When P on Si's site next to a vacancy of Si in α-quartz SiO2 in P3221 (in its lowest form at each charge) is calculated with HSE (remark: depends on the cell's size; the supercell may bias an open shell's anisotropy; not checked against measurements), the variation in defect formation energy with Fermi level at the top of the valence band, charge state +1, isotropic volume change of -1.5% is -84 meV, the variation in defect formation energy with Fermi level at the top of the valence band, charge state +1, isotropic volume change of +1.5% is 124 meV, the change in defect formation energy at -2% biaxial strain in the (001) plane for charge state +1, with the Fermi level at the VBM is 29 meV, the E_form(ε = -1%) − E_form(ε = 0), uniaxial σ ∥ [100], q = +1, EF = EV, lowest-energy orientation is -67 meV and the E_form(ε = +1%) − E_form(ε = 0), uniaxial σ ∥ [100], q = +1, EF = EV, lowest-energy orientation is -33 meV.